When Ru₆NbZr₅ [No. 71] is calculated with r2SCAN meta-GGA, the real part of the dielectric constant at a wavelength of 633 nm is 5.9 and the imaginary part of the dielectric function at 633 nm is 24.
When TiNiRhGa [I-4m2] is calculated with r2SCAN meta-GGA, the real part of the dielectric constant at a wavelength of 633 nm is 12 and the imaginary part of the dielectric function at 633 nm is 23.